DFT results

α-cristobalite SiO2(101) with 4.9 single silanols per nm², surface O atom (bonded to Si, and to La of the adsorbate; accepting an H bond from O; 0.3 Å below the adsorbate-free surface's top heavy atom; one of 2 alike) beside the adsorbed product of the step La-O-H* + Hf(NMe2)4 → La-O-Hf(NMe2)3* + HNMe2 (earlier: LaCp3 binds at O-H and loses Cp as CpH, then H2O replaces the grafted group's Cp with OH, releasing CpH (twice)), coverage 0.61 per nm² by r²SCAN+rVV10 (remark: the product may have lower forms) => r(O-Si) 1.59 Å, r(O_surf–La_ads) 2.40 Å, H···acceptor distance of the hydrogen bond accepted from O 1.72 Å